* molybdenum [Im-3m], brittle cleavage along a (100) sheet of Mg solutes occupying Mo lattice sites, 2.52 Mg atoms/nm² (1 per 4 primitive surface cells), charge-neutral supercell, cleaved between atomic layers 1.58 Å apart: r2SCAN meta-GGA (remark: this method missed its lab check; r2SCAN probably overstates the clean faces' magnetism) change in relaxed ideal work of fracture per Mg atom (energy at the new surface minus that in the bulk, negative if embrittling) -2.29 eV, relative change in relaxed W<sub>sep</sub> vs. the pure crystal -13.6 %